Simulation summary

CoAg in P-3m1, Fe substituting for Co (3-fold site), 6.25% Fe by r2SCAN meta-GGA (remark: doubtful: differences from other cells or methods may come from unequal k-meshes, smearings or other settings) => lattice constant a 2.714 Å, lattice constant c 18.04 Å, mean distance from the doped site to its 3 nearest neighbours 2.369 Å, change in volume per atom 0.657 %
(100)-oriented Pd8InAl2 surface in C2/m, 12.9 Å thick film by PET-OMat-S (machine-learned potential) => surface energy 1.51 J/m2
(100)-oriented V3PtN surface in C2/m, 8.8 Å thick film by HSE03 => density of states within about 0.2 eV of the Fermi level 0.694 states/eV per atom
Ti2CSb in R-3m by vdW-DF-cx => density of states within about 0.2 eV of the Fermi level 0.875 states/eV per atom, mean Fermi velocity 3.671 10⁵ m/s
Ga2AlNP2 in Cm, Zn substituting for Ga (site 1 of 4), 1 in 12 by DFT (PBEsol) => substitution energy 0.56 eV
Pd4Au3 in Immm, (010) surface, 9.9 Å film by optB88-vdW => calculated band gap 0.00 eV
Ru2Co3Ni9Zn2 in Fmm2 by r2SCAN meta-GGA => density of states within about 0.4 eV of the Fermi level 0.930 states/eV per atom, spin polarisation near the Fermi level -22.90 %, largest spin moment on one atom 1.813 μB
Pd2ZnIn in P4/mmm, neutral In-on-Pd antisite, 32-atom cell, from the pure elements by DFT (PBEsol) => defect formation energy 1.58 eV